Calculated properties

CuHf (P-6m2, No. 187) | SCAN | volume 17 Å³/atom